{"compound": "ilmenite-type MgTiO3", "system": "under biaxial strain of +1% in the (11-20) plane", "method": "HSE06", "calculated lowest direct bandgap [eV]": 5.260, "lab value": "unstrained MgTiO3 (R-3): band gap = 3.7 eV (298 K)"}
{"compound": "Al3As2Sb", "space_group": "I-4m2", "system": "ε_biax = +2.25% in the (110) plane, all other strains zero", "method": "DD-PBE0", "calculated lowest direct bandgap [eV]": 1.388}
{"compound": "SrMg3SnN4", "space_group": "Cm", "system": "under biaxial strain of +1.5% in the (001) plane", "method": "HSE06", "calculated lowest direct bandgap [eV]": 2.141, "strain energy [meV atom⁻¹]": 3.039, "average in-plane stress (tensile positive) [GPa]": 2.213}
{"compound": "full-Heusler TaFe2Al", "space_group": "Fm-3m", "method": "WC", "calculated lowest direct bandgap [eV]": 0.298}